First-principles data

Task: estimate the r2SCAN+rVV10 result for C$_{8}$H$_{17}$BrN$_{2}$ (P2$_{1}$).
Answer: m*$_{DOS}$ (electrons) 4.2 m_0, conduction-band effective DOS at 300 K 2.2e+20 cm⁻³, E$_{CB2}$ − E$_{CB1}$ 0.24 eV, effective mass of a hole (m*$_{h}$) 6.9 m_0, hole DOS mass m$_{dh}$ 7.1 m_0 and valence band effective density of states N$_{v}$ at 300 K 4.7e+20 cm⁻³

Q: What does r2SCAN+rVV10 give for K$_{2}$TcBr$_{5}$Cl (I4mm)?
A: The m*$_{DOS}$ (electrons) is 2.7 m_0, the conduction-band effective DOS at 300 K is 1.1e+20 cm⁻³, the energy separation to the next conduction band of the same spin is 0.11 eV, the effective mass of a hole (m*$_{h}$) is 2.1 m_0, the hole DOS mass m$_{dh}$ is 4.2 m_0 and the valence band effective density of states N$_{v}$ at 300 K is 2.2e+20 cm⁻³.

Task: estimate the r2SCAN+U result for BaSr7Mo8O24 (P2).
Answer: m*$_{DOS}$ (electrons) 6.0 m_0, conduction-band effective DOS at 300 K 3.7e+20 cm⁻³, energy separation to the next conduction band of the same spin 0.00 eV, effective mass of a hole (m*$_{h}$) 2.0 m_0, hole DOS mass m$_{dh}$ 4.0 m_0 and valence band effective density of states N$_{v}$ at 300 K 2e+20 cm⁻³

Q: What does r2SCAN+rVV10 give for C$_{12}$H$_{21}$NO$_{2}$ (P-1)?
A: The m*$_{DOS}$ (electrons) is 6.3 m_0, the conduction-band effective DOS at 300 K is 4e+20 cm⁻³, the E$_{CB2}$ − E$_{CB1}$ is 0.52 eV, the hole DOS mass m$_{dh}$ is 18 m_0, the valence band effective density of states N$_{v}$ at 300 K is 1.9e+21 cm⁻³ and the VB1–VB2 splitting is 0.00 eV.

Q: What does r2SCAN+rVV10 give for Sc2Br2Cl (C2/m)?
A: The m*$_{DOS}$ (electrons) is 3.8 m_0, the conduction-band effective DOS at 300 K is 1.9e+20 cm⁻³, the E$_{CB2}$ − E$_{CB1}$ is 0.06 eV, the effective mass of a hole (m*$_{h}$) is 5.8 m_0, the hole DOS mass m$_{dh}$ is 3.9 m_0 and the valence band effective density of states N$_{v}$ at 300 K is 2e+20 cm⁻³.

Q: What does r2SCAN+rVV10 give for K2PbNpSe4 (P2/m)?
A: The m*$_{DOS}$ (electrons) is 13 m_0, the conduction-band effective DOS at 300 K is 1.2e+21 cm⁻³, the energy separation to the next conduction band of the same spin is 0.01 eV, the effective mass of a hole (m*$_{h}$) is 0.88 m_0, the hole DOS mass m$_{dh}$ is 1.1 m_0 and the valence band effective density of states N$_{v}$ at 300 K is 2.9e+19 cm⁻³.

Task: estimate the r2SCAN+U result for FrMnAlF$_{6}$ (Imma).
Answer: m*$_{DOS}$ (electrons) 0.45 m_0, conduction-band effective DOS at 300 K 7.6e+18 cm⁻³, energy separation to the next conduction band of the same spin 1.23 eV, effective mass of a hole (m*$_{h}$) 47 m_0, hole DOS mass m$_{dh}$ 23 m_0 and valence band effective density of states N$_{v}$ at 300 K 2.8e+21 cm⁻³

Q: What does r2SCAN+rVV10 give for CsRb2AsS4 (I-42m)?
A: The m*$_{DOS}$ (electrons) is 0.94 m_0, the conduction-band effective DOS at 300 K is 2.3e+19 cm⁻³, the E$_{CB2}$ − E$_{CB1}$ is 2.02 eV, the effective mass of a hole (m*$_{h}$) is 3.2 m_0, the hole DOS mass m$_{dh}$ is 7.0 m_0 and the valence band effective density of states N$_{v}$ at 300 K is 4.7e+20 cm⁻³.

Q: What does r2SCAN+rVV10 give for KInP (C2/m)?
A: The m*$_{DOS}$ (electrons) is 0.97 m_0, the conduction-band effective DOS at 300 K is 2.4e+19 cm⁻³, the E$_{CB2}$ − E$_{CB1}$ is 0.60 eV, the effective mass of a hole (m*$_{h}$) is 0.99 m_0, the hole DOS mass m$_{dh}$ is 1.8 m_0 and the valence band effective density of states N$_{v}$ at 300 K is 6e+19 cm⁻³.

Q: What does r2SCAN+rVV10 give for RaRuCl$_{6}$ (C2/c)?
A: The m*$_{DOS}$ (electrons) is 19 m_0, the conduction-band effective DOS at 300 K is 2.1e+21 cm⁻³, the energy separation to the next conduction band of the same spin is 0.00 eV, the effective mass of a hole (m*$_{h}$) is 4.9 m_0, the hole DOS mass m$_{dh}$ is 5.9 m_0 and the valence band effective density of states N$_{v}$ at 300 K is 3.6e+20 cm⁻³.

Q: What does r2SCAN meta-GGA give for Ca$_{10}$AlTi$_{8}$TaSi$_{10}$O$_{50}$ (P-1)?
A: The m*$_{DOS}$ (electrons) is 3.2 m_0, the conduction-band effective DOS at 300 K is 1.5e+20 cm⁻³, the E$_{CB2}$ − E$_{CB1}$ is 0.00 eV, the effective mass of a hole (m*$_{h}$) is 3.8 m_0, the hole DOS mass m$_{dh}$ is 2.7 m_0 and the valence band effective density of states N$_{v}$ at 300 K is 1.1e+20 cm⁻³.

Q: What does r2SCAN+rVV10 give for C$_{4}$H$_{10}$N$_{8}$O$_{6}$ (P-1)?
A: The m*$_{DOS}$ (electrons) is 13 m_0, the conduction-band effective DOS at 300 K is 1.2e+21 cm⁻³, the E$_{CB2}$ − E$_{CB1}$ is 0.04 eV, the effective mass of a hole (m*$_{h}$) is 9.1 m_0, the hole DOS mass m$_{dh}$ is 5.9 m_0 and the valence band effective density of states N$_{v}$ at 300 K is 3.6e+20 cm⁻³.

Task: estimate the r2SCAN meta-GGA result for Co$_{3}$VSe$_{4}$ (R3m).
Answer: m*$_{DOS}$ (electrons) 12 m_0, conduction-band effective DOS at 300 K 1.1e+21 cm⁻³, energy separation to the next conduction band of the same spin 0.00 eV, effective mass of a hole (m*$_{h}$) 4.9 m_0, hole DOS mass m$_{dh}$ 8.7 m_0 and valence band effective density of states N$_{v}$ at 300 K 6.4e+20 cm⁻³

Task: estimate the r2SCAN+rVV10 result for Sr2CaSnSe4 (P2/m).
Answer: m*$_{DOS}$ (electrons) 0.72 m_0, conduction-band effective DOS at 300 K 1.5e+19 cm⁻³, E$_{CB2}$ − E$_{CB1}$ 0.00 eV, effective mass of a hole (m*$_{h}$) 0.76 m_0, hole DOS mass m$_{dh}$ 0.80 m_0 and valence band effective density of states N$_{v}$ at 300 K 1.8e+19 cm⁻³

Task: estimate the r2SCAN+rVV10 result for K2CaZrSe4 (P2/m).
Answer: m*$_{DOS}$ (electrons) 1.1 m_0, conduction-band effective DOS at 300 K 3e+19 cm⁻³, E$_{CB2}$ − E$_{CB1}$ 1.09 eV, effective mass of a hole (m*$_{h}$) 0.57 m_0, hole DOS mass m$_{dh}$ 0.78 m_0 and valence band effective density of states N$_{v}$ at 300 K 1.7e+19 cm⁻³

Task: estimate the r2SCAN meta-GGA result for BaCaPuO$_{6}$ (P-31c).
Answer: m*$_{DOS}$ (electrons) 36 m_0, conduction-band effective DOS at 300 K 5.5e+21 cm⁻³, E$_{CB2}$ − E$_{CB1}$ 0.00 eV, effective mass of a hole (m*$_{h}$) 7.9 m_0, hole DOS mass m$_{dh}$ 10 m_0 and valence band effective density of states N$_{v}$ at 300 K 8e+20 cm⁻³